DFT results

With dielectric-dependent r2SCAN hybrid on r2SCAN geometries, we obtain for S on Sb's site at the Sb core of the 90° Shockley partial in gallium antimonide (F-43m, #216) (Burgers vector 1/6⟨112⟩, line along ⟨110⟩, glide plane (111), core structure: glide set, with the double-period reconstruction, one defect per 17.3 Å of line) (remark: the same calculation in r2SCAN missed its lab check in Si; includes the potential of a charged line, which depends on the cell; an electronic state is unsure) a binding energy to the dislocation (positive = attractive) for a mid-gap Fermi level, charge state -1 at the core and +1 in the bulk of 1.11 eV. Calculations on an O atom (bonded to 1 In and 2 Ga; 3.70 Å from the defect) at interstitial H (charge -1; as H on metal; nearest metals In at 1.8 Å, Ga at 2.0 Å, Zn at 2.0 Å, Ga at 2.8 Å and Ga at 3.1 Å) in a-In–Ga–Zn–O with cation ratio In:Ga:Zn = 3:2:1 with r²SCAN (remark: not checked against measurements; a learned potential made the glass; usually not the lowest form at this charge; without the cell's charged background, about 0.2 eV higher per unit of positive charge; with the core hole its sign may differ) yield an O 1s binding energy shift in the initial-state approximation, relative to the O mean in the pristine film of -0.21 eV and an initial-state ΔBE(O 1s) vs. the same atom without the defect of -0.39 eV. With rev-vdW-DF2, we obtain for the reaction NiCp(NO)(g) + 2 SiH2I2(g) → NiSi(s) + CpH(g) + SiI4(g) + 1/2 H2(g) + 1/2 N2(g) + H2O(g) (remark: this method missed its lab check, putting depositions too far uphill) a ΔE<sub>elec</sub> of reaction of -3.55 eV, a Gibbs free energy change at 200 °C for gaseous reactants and products each at 1 bar of -3.87 eV, a Gibbs free energy change at 300 °C for gaseous reactants and products each at 1 bar of -3.97 eV and a Gibbs free energy change at 400 °C for gaseous reactants and products each at 1 bar of -4.07 eV. Calculations on a neutral N atom on C's site in H-covered diamond(111) (0.88 nm² cell) with r2SCAN+rVV10 (remark: a carrier lies partly on the slab's underside; a state is metallic, and so sensitive to the k-mesh) yield a mean length of the N atom's bonds to the host (in the top atomic layer) of 1.54 Å, a mean length of the N atom's bonds to the host (in the fourth atomic layer) of 1.56 Å and a mean length of the N atom's bonds to the host (in the eighth atomic layer) of 1.56 Å. Calculations on Al_6 adsorbed on pristine rutile TiO<sub>2</sub>(110) (most stable configuration found, no reaction with the surface) with GGA-PBEsol (remark: the same calculation in r2SCAN+rVV10 missed its lab check; a much lower form counts as reacted only by a slightly stretched bond; rests on an intact structure that is metastable against reacting with the surface; the program warned about an electronic state; depends on the slab's thickness) yield an energy per metal atom referenced to the bulk phase of the metal of -0.05 eV and an E<sub>bind</sub> per atom, free-atom reference (positive = stable) of 3.86 eV. Calculations on the reaction CHCHCCH(O)CH2CH2CCH* + O* → CHCHCCH(O)CH2CH2CC* + OH* on Rh(100) with rev-vdW-DF2 (remark: not checked against measurements) yield a ΔE<sub>r</sub> (each adsorbed species calculated separately) of -0.06 eV. With r2SCAN molecular dynamics, we obtain for a recoiling Al atom in aluminum arsenide (F-43m, #216) (coordination 4 As, 144-atom box, 0 K, recoil angle ≈3° to [100] and 53° to a PKA-to-neighbor bond vector, impact parameter b = 1.8 Å for As 4.3 Å ahead) (remark: not checked against measurements; from the kinematics of one head-on collision with a free atom) a threshold Xe ion energy for any lasting displacement damage of 41.9 eV and a minimum electron kinetic energy to reach the recoil threshold for any residual lattice damage of 237 keV. Calculations on phosphorus at the silicon position complexed with yttrium at the hafnium position in hafnon (hafnium orthosilicate) (charge +1, spin 1/2, about Cs symmetry, nucleus: Y with 8 O at 2.19 to 2.48 Å, part of the defect, 2.48 Å from the atom with the most spin) with HSE (remark: the isotropic part lacks core polarization) yield a ⁸⁹Y principal hyperfine coupling constant (smallest in magnitude) of 2.47 MHz, a ⁸⁹Y HFC principal value (middle in magnitude) of 2.51 MHz and a ⁸⁹Y principal hyperfine coupling constant (largest in magnitude) of 2.62 MHz. Calculations on a substitutional cobalt dopant in carbon (Fd-3m, #227) (charge 0, spin 1/2, about C2v symmetry, nucleus: C with 4 C at 1.53 to 1.55 Å, 3.84 Å from the atom with the most spin, mean of 4 alike) with HSE yield a ¹³C isotropic hyperfine parameter a<sub>iso</sub> of 7.70 MHz, a dipolar ¹³C hyperfine coupling constant T (A∥ = a<sub>iso</sub> + 2T) of 1.08 MHz, an atomic spin population (Voronoi partitioning) of 0.007 electrons, a net s-electron spin within the atom's projector augmented-wave sphere of 0.001 electrons and a N<sub>p</sub>↑ − N<sub>p</sub>↓ in the atom's PAW sphere of 0.004 electrons. With HSE06-D3(BJ)//r2SCAN+rVV10, we obtain for the etch step (*N)2(*NH)SiF + COF2(g) → (*N)2SiF2 + *NH(COF) (COF2 breaking the Si-N back bond (to *NH)) on (0001) face of beta-Si<sub>3</sub>N<sub>4</sub> bearing 6.0 fluorine atoms and 6.0 NH groups per square nanometer (1.50 nm² surface cell) (remark: not checked against measurements) a reactant adsorption energy (negative if bound) of -0.30 eV, a ΔE (separated reactants → product) of 1.74 eV and an energy of reaction from isolated reactants to product at the most favorable site sampled of 0.87 eV. Calculations on an O atom (bonded to 1 Ga and 3 Zn at 1.86 to 2.16 Å) (the lower in coupling of 2 such) in Ga-Zn-O in the amorphous phase (Ga:Zn at. ratio 1:2) (melt-quench model no. 4, without defects) with LAK on r2SCAN geometries (remark: such values missed their lab check; a learned potential made the glass) yield a ¹⁷O quadrupole coupling C_Q (eQV_zz/h) of -3.38 MHz. Calculations on a recoiling In atom in GaInAs<sub>2</sub> (ZB with CuAu ordering, 4 As nearest neighbours, 144-atom cell, 0 K, PKA direction ~3° off [111], 2° off the nearest-neighbour bond, straight-line miss distance 0.1 Å at the As atom 2.6 Å ahead, single run at 10.9 eV) with r2SCAN molecular dynamics yield a potential energy relative to the perfect crystal at 834.62 fs of 7.17 eV. Calculations on the second transition state in the aqueous cleavage of the Si-C bond of Si(OSiH3)(OH)2-CH3 (a cluster model of a low-k organosilicate) by F⁻ with NH4⁺ (3 further explicit waters, etchant at 1 mol/L, its parts already together, associative path; at this point: Si-C breaks and H transfer) with B3LYP-D4/C-PCM yield a Si–C distance to the leaving group of 2.471 Å and a magnitude of the imaginary frequency ν‡ of 1197 cm-1. With PBEsol on HSE06 geometries, we obtain for carbon at the nitrogen position complexed with magnesium at the boron position in boron nitride (F-43m, #216) (charge -1, spin 1/2, about C3v symmetry, nucleus: B with 1 C at 1.54 Å and 3 N at 1.57 to 1.58 Å, 1.54 Å from the atom with the most spin, mean of 3 alike) a ¹¹B isotropic HFCC of -17.1 MHz, an axial part b of the boron-11 hyperfine tensor (where A∥ = a + 2b) of 2.70 MHz, an e²qQ/h for ¹¹B of -1.42 MHz and an atomic spin population (Voronoi partitioning) of 0.007 electrons. With r²SCAN, we obtain for ZrAl3 (I4/mmm) (D023 structure, in tension along [001], other stresses relaxed) (remark: past the first instability in r2SCAN) a smallest aluminum–aluminum separation at maximum stress between atoms that were neighbours at zero strain of 2.77 Å, a d<sub>max</sub>(Al–Al) at peak stress over the neighbour pairs of the undeformed lattice of 3.35 Å, a minimum Zr–Al distance at maximum stress among atoms that are neighbors in the unstrained crystal of 2.78 Å and a length of the longest original Zr–Al bond at the stress maximum of 3.22 Å. Calculations on a wurtzite Ga<sub>0.67</sub>Sc<sub>0.33</sub>N(0001) thin-film capacitor with its top and bottom Ir(111) electrodes shorted together (sharp-interface monodomain model, 8 cation planes, ordered supercell with zigzag minority-cation chains, Ir (fcc, Fm-3m) strained to the film's in-plane cell) with PBEsol with a finer k-mesh on r2SCAN+rVV10 geometries (remark: the same calculation in r2SCAN+rVV10 missed its lab check; includes any change in the interface's bonding) yield a Δφ<sub>Bn</sub> on switching P from pointing toward the electrode to pointing away from it of -0.50 eV. With HSE06 on r2SCAN geometries, we obtain for an O atom (bonded to 4 In; to 4 In and 1 Ga without the defect; 2.68 Å from the defect) at an O vacancy holding two H (charge +2; as one H on metal and a hydroxyl; the missing O was bonded to 1 In and 2 Ga; nearest metals Ga at 2.0 Å, Ga at 2.1 Å, In at 2.4 Å, In at 3.0 Å and Ga at 3.7 Å) in amorphous In-Ga oxide (In:Ga = 2:1) (remark: such values missed their lab check; a learned potential made the glass; the sign means little, as η is near 1) a ¹⁷O quadrupole coupling C_Q (eQV_zz/h) of -1.37 MHz. With harmonic transition-state theory on r2SCAN+rVV10//rev-vdW-DF2, we obtain for IrF<sub>6</sub>* dissociation to IrF<sub>5</sub>* + F* on CO/Ir(111) with 5.8 CO species/nm² (surface cell area 1.03 nm²) (remark: the same calculation in rev-vdW-DF2 missed its lab check on clean surfaces' barriers; may be too fast, as any rise to the separated fragments isn't counted) a log10 k<sub>fwd</sub> (s⁻¹) at 200 °C of 11.5, a log10 k<sub>fwd</sub> (s⁻¹) at 300 °C of 11.8, a log10 k<sub>fwd</sub> (s⁻¹) at 400 °C of 11.9 and a log10(reaction probability per collision from the gas) at 300 °C, site blocking by the layer ignored of 0.0. Calculations on a freestanding (101)-oriented ZrO<sub>2</sub> thin film 8 cation layers thick, cut from the ferroelectric orthorhombic Pca2_1 phase (polar direction [001], 1×2 periodicity, OH⁻/H⁺ adsorbed on the positive/negative surface, 1 of each ion per 74 Å² cell) with PBEsol on r2SCAN+rVV10 geometries (remark: not checked against measurements; includes the effect of the field from its faces' net charge; the bare film is only metastable) yield a reaction energy relative to the bare film per pair of charges added to the surfaces, with uptake of H<sub>2</sub>O (negative if favorable) of -3.340 eV. With r2SCAN+rVV10, we obtain for a single Sn adatom on bare wurtzite ZnO(10-10) an adatom–O bond length (shortest) at the lowest-barrier diffusion transition state of 2.17 Å, a vertical distance above the clean surface's outermost atom at the saddle of the minimum-barrier hop of 1.68 Å, a Bader charge at the saddle point of the lowest-barrier hop of 0.78 e and a size of the adatom's Hirshfeld spin moment at the activated state of the easiest hop of 0.44 Bohr magnetons. Calculations on the reactant complex of the gas-phase ligand exchange ZrH3Cl + AlH3 → ZrH4 + AlH2Cl (singlet) with PBE0-D3(BJ)//ωB97X-D3(BJ) (remark: not checked against measurements) yield a 298 K enthalpy referenced to the isolated reactants of -202.2 kJ mol⁻¹. Calculations on the reaction SiH3* → SiH2* + H* (decomposition of an adsorbed fragment; the group's H moves to a surface Ge atom that is three or more bonds from its site, and its Si atom bonds to a surface Ge atom that is two bonds from its site) at the two atoms of one dimer (Ge-SiH3 and Ge-H) on otherwise clean Ge(001)-2×1 with an in-plane strain of −3.0% (2.41 nm² surface cell) with r2SCAN+rVV10 (remark: this method missed its lab check on barriers; a lower path may exist; a state with two lone dangling bonds may have a lower, spin-polarized form) yield an activation energy of 1.56 eV and a reverse barrier height E<sub>b</sub>,rev of 1.43 eV. With DD-RSH-CAM, we obtain for bismuth at the aluminum position in Al<sub>3</sub>InAs<sub>4</sub> (P-43m, #215) (ordered alloy) an emission FWHM at 300 K for electron capture in charge state +1 of 0.20 eV. Calculations on the band of the C-H stretch of CH3 bonded to Si (the higher in wavenumber of 2 such; one mode per cell) at the reacting site after the step SiMe3Cl → SiMe3* + Cl* on bare (0001) surface of α-Al<sub>2</sub>O<sub>3</sub> (cell area 1.4 nm²) with GGA-PBEsol (remark: not checked against measurements; other bonds also changed, which the equation doesn't show; the product may have lower forms) yield an out-of-plane IR intensity per cell of 0.4 km/mol.